Computed values

Compound  Space group  Case  Functional  Remark  Overall reaction energy per atom removed [eV]
CuCl₂ (bulk)  C2/m  etch reaction CuCl2(s) + H2O(g) → CuCl(OH)(g) + HCl(g)  rev-vdW-DF2//r2SCAN+rVV10  only r2SCAN+rVV10 has a lab check's verdict  2.28
LaCl₃ (bulk)  P63/m  etch reaction LaCl3(s) + 3 Htfac(g) → La(tfac)3(g) + 3 HCl(g) (tfac = trifluoroacetylacetonate)  HSE06-D3(BJ)//r2SCAN+rVV10  only r2SCAN+rVV10 has a lab check's verdict  2.66